Computed values

r2SCAN gives a defect pair of a N dopant on an O site and a N dopant on an O site in indium gallium zinc oxide (InGaZnO4) (P2/m) (Ga and Zn ordered in rows, charge +2, C1 symmetry, local vibrational mode: the only one, mainly a stretch of N-N) (remark: the ground state's spin is unsure) a share of the mode's kinetic energy (on the other of the defect's two N) of 0.51 and a share of the mode's kinetic energy (on one of the defect's two N) of 0.49.

r2SCAN+rVV10 predicts that the (11-20)-plane 180° domain wall of wz-SiC (the armchair inversion boundary, at -4% biaxial strain across the polar axis) (remark: not checked against measurements) has a wall energy of 658.7 mJ/m², a barrier for the whole wall to move one step of 728.8 mJ/m², a field that removes the barrier for the whole wall to move at 0 K of 46 MV/cm and a change in polarization across the wall of 420.6 μC/cm².

HSE06 on r2SCAN+rVV10 geometries gives zinc blende Al0.67Sc0.33N with Ca on 2.08% of the cation sites and Hf on 2.08% of the cation sites (stress-free, one quasi-random Al30Sc16HfCaN48 cell) (remark: not checked against measurements) an energy relative to the wurtzite phase of 125.9 meV per formula unit.

PBE0-D3(BJ) predicts that the gas-phase reaction Al(C2H5)F2 → AlHF2 + C2H4 (remark: the same calculation in ωB97M-V missed its lab check) has a reaction enthalpy at 298 K of 141.1 kJ/mol and a reaction entropy at 298 K and 1 bar of 138 J/(mol K).

r2SCAN+rVV10 predicts that wurtzite Al0.67Sc0.33N with La on 8.33% of the cation sites ((0001) film at -2% biaxial strain, one quasi-random Al28Sc16La4N48 cell, uniform polarization reversal through the layered hexagonal structure) (remark: this method missed its lab check; real films switch at far lower fields) has an intrinsic coercive field from the path's steepest slope (forward) of 41.7 MV/cm and an intrinsic coercive field from the path's steepest slope (backward) of 40.3 MV/cm.

HSE06 gives C on Si's site next to C on Si's site in alpha-quartz SiO2 (P3221) (charge +1, spin 1/2, about C1 symmetry, nucleus: Si with 4 O at 1.61 Å, 3.53 Å from the atom with the most spin) (remark: the isotropic part lacks core polarization) an isotropic ²⁹Si hyperfine coupling a of 1.30 MHz and an axial ²⁹Si hyperfine coupling b (A∥ = a + 2b) of -0.43 MHz.

PBE0-D3(BJ)//ωB97X-D3(BJ) predicts that the gas-phase dissociative ionization e⁻ + SnH2(PMe3) → SnH(PMe3)⁺ + H + 2 e⁻ (remark: not checked against measurements) has a thermochemical threshold energy at 0 K of 8.47 eV.

ωB97M-V//PBE0-D3(BJ) predicts that the gas-phase reaction POF3 → PF2O + F (remark: not checked against measurements) has a reaction enthalpy at 298 K of 588.6 kJ/mol.

r2SCAN+rVV10 predicts that the reaction Si-C + NH3 → Si-NH2 + H-C of one molecule with one Si-C bond in non-crystalline SiBCN with 8 atom % H (represented by Si28B24N54C8H10) (at one 1.81 Å bond picked as typical, with the attacked Si bonded to 2 N and 2 C, and the leaving C to 2 B and 2 Si at angles of 81°, 104° and 132° to the bond) (remark: not checked against measurements; the glass is a bond-switching model; this glass's gap and easiest reactions may be those of defects) has an energy of the molecule beside the bond before it reacts (relative to the free gas and the empty glass) of -0.73 eV.

r2SCAN+rVV10 gives the reaction Si-O + HCl → Si-Cl + H-O of one molecule with one Si-O bond in porous organosilicate glass (SiCOH) with two methyl groups to three Si (modelled as Si27C18O45H54) (at one 1.63 Å bond picked for a low transition state, with the attacked Si bonded to 3 O and 1 C, and the leaving O to 2 Si at an angle of 144° to the bond) (remark: this method missed its lab check on reaction energies; the glass is a bond-switching model) a reaction energy (from the free gas and the empty glass, negative if favourable) of -0.06 eV.

r2SCAN-D4//PBE0-D3(BJ) predicts that the gas-phase reaction [Zn(vinyl)2]2 → 2 Zn(vinyl)2 (remark: not checked against measurements; the dimer is a loose pair) has a dissociation enthalpy at 298 K of 47.9 kJ/mol.

r2SCAN predicts that an Al self-interstitial in Al3Ti intermetallic (I4/mmm) (Al-Al dumbbell on Al's site, oriented about ⟨001⟩, D022 structure) has a relaxation volume (108-site supercell) of 22.0 Å³.

PBEsol on r2SCAN+rVV10 geometries predicts that anatase TiO2 with 2 Sc for Ti and 1 W for Ti in 16 formula units (lowest arrangement found, stress-free, space group P-4m2, the ideal anatase cell's axes a ≤ b) (remark: this method missed its lab check; functionals give different space groups) has an optical permittivity along a of 6.44, an optical permittivity along b of 6.44 and an optical permittivity along c of 5.85.

transition-state theory on optB88-vdW//r2SCAN+rVV10 predicts that butyl(dimethylamino)dimethylsilane adsorbed on bare (110) face of tungsten (1.13 nm² cell) (remark: not checked against measurements; crowded by its periodic images) has a Arrhenius activation energy of molecular desorption (250 °C) of 1.47 eV, a log10 of the rate constant of molecular desorption in s⁻¹ (150 °C) of 2.8, a log10 of the rate constant of molecular desorption in s⁻¹ (250 °C) of 6.2, a log10 of the rate constant of molecular desorption in s⁻¹ (350 °C) of 8.4 and a log10 of the rate constant of molecular desorption in s⁻¹ (450 °C) of 10.0.

transition-state theory on r2SCAN+rVV10 predicts that the reaction [CO2]H* + RuO4 → [CO2]ORuO2(OH)* at a full inhibitor layer of HCOOH (bound by HCOOH + NH2* → CHO2* + NH3; 4.3 per nm²), less one molecule per cell, on amorphous Si3N4 surface with 4.3 NH2 nm⁻² and 4.3 NH nm⁻² (1.16 nm² cell, gas at 10 Pa) (remark: not checked against measurements; its edge-sharing tetrahedra may be unusually reactive; one patch of a glass that a learned potential made; the slab has a lower form; with estimated vibrations) has a Arrhenius activation energy of the reaction from the adsorbed state (250 °C) of 0.66 eV, a log10 of the prefactor of the reaction from the adsorbed state in s⁻¹ (250 °C) of 11.9, a log10 of the rate constant of the reaction from the adsorbed state in s⁻¹ (250 °C) of 5.5, a log10 of the reverse rate constant in s⁻¹ (250 °C) of -8.8 and a log10 of the reaction probability per collision (250 °C) of -4.5.

ωB97X-D3(BJ) predicts that the transition state of the gas-phase reaction Ru(C2H5)Cp(CO) + SiH(OSiH3)3 → RuH(Si(OSiH3)3)(C2H5)Cp(CO) (singlet path; second reactant: a molecular model of a hydride; surface modeled: silica) has a magnitude of the imaginary frequency of 181 cm-1 and a total Hirshfeld charge on the first reactant's atoms of 0.06 e.

r2SCAN predicts that a B dopant on a Si site in sinoite (Si2N2O) (charge -1, C1 symmetry, atom: the defect's B, with 1 O and 3 N as neighbours) has a single-atom (Einstein) wavenumber (stiffest axis, with all other atoms held) of 761 cm-1, a single-atom (Einstein) wavenumber (middle axis, with all other atoms held) of 723 cm-1 and a single-atom (Einstein) wavenumber (softest axis, with all other atoms held) of 710 cm-1.

RPBE//rev-vdW-DF2 predicts that the reaction CH3CCH* → CH2CCH* + H* on Mo(321) has an activation barrier from the adsorbed reactant of 0.55 eV and an energy of the transition state relative to the gas-phase reactant of -2.28 eV.

ωB97M-V//ωB97X-D3(BJ) predicts that the gas-phase ligand exchange MoOCl3 + SiH3N(CH3)2 → MoO(N(CH3)2)Cl2 + SiH3Cl has a Eckart tunneling factor at the highest transition state (100 °C) of 1, a Eckart tunneling factor at the highest transition state (200 °C) of 1, a Eckart tunneling factor at the highest transition state (300 °C) of 1 and a Eckart tunneling factor at the highest transition state (400 °C) of 1.

scalar-relativistic PBE0 predicts that an isolated pair of neutral Cd and Ba atoms (lowest electronic state found, relative to the separate atoms) (remark: not checked against measurements) has an interaction energy (0.8 Å apart) of 738.8 eV, an interaction energy (0.9 Å apart) of 466.5 eV, an interaction energy (1 Å apart) of 294.6 eV, an interaction energy (1.1 Å apart) of 189.1 eV, an interaction energy (1.2 Å apart) of 124.4 eV and an interaction energy (1.3 Å apart) of 83.77 eV.

B3LYP-D4/C-PCM with no outer waters predicts that aqueous [Co(C3H3O4)(H2O)5]⁺ (octahedral, quartet, ligand bound by 1 carboxyl O, protonated at carboxyl O; ligand, in any protonation state: malonate) has a O-H bond length of the most positive H of 0.971 Å, a zero-point energy of 495.9 kJ/mol and a coordination number of Co of 6.

PBEsol predicts that a vanadium vacancy in Al3V intermetallic (I4/mmm) (D022 structure) (remark: the same calculation in r2SCAN missed its lab check on diffusion in compounds; uses lower magnetic states in which it wasn't relaxed) has an effective formation energy (stoichiometric crystal at 300 °C) of 1.26 eV.

r2SCAN predicts that an In atom (bonded to 5 O; 2.80 Å from the defect) at interstitial H (charge -1; as a hydroxyl; nearest metals Ga at 2.4 Å, In at 2.7 Å, In at 2.8 Å, In at 2.8 Å and In at 3.2 Å) in non-crystalline In-Ga oxide of metal composition In:Ga = 2:1 (remark: not checked against measurements; a learned potential made the glass; it may ionize in a larger cell; metals trap two of the electrons, and in HSE06 such forms are almost never as stable as charge +1; without the cell's charged background, about 0.2 eV higher per unit of positive charge; with the core hole its sign may differ) has an initial-state In 1s binding-energy shift (relative to its element's mean in the defect-free film) of -0.14 eV and an initial-state In 1s binding-energy shift (relative to the same atom without the defect) of -0.10 eV.

ωB97M-V/C-PCM//B3LYP-D4 predicts that Si–Si bond scission by H2F3⁻ in water for the silicon model cluster SiH(SiH3)2–SiH3 (3 further explicit waters, etchant at 1 mol/L, associative path) (remark: this method missed its lab check; the change with temperature is unreliable) has a log10 of the Eyring rate per bond in s⁻¹ (80 °C, 1 mol/L of etchant) of -6.6.